Calculated properties

[RPBE//rev-vdW-DF2] reaction CH3C(CH3)CHC(CH3)CH3* → Hdmpd* + H* on Ru(10-11), Hdmpd: 2,4-dimethyl-1,3-pentadiene (remark: not checked against measurements): Δ_rE for separately adsorbed species = -0.90 eV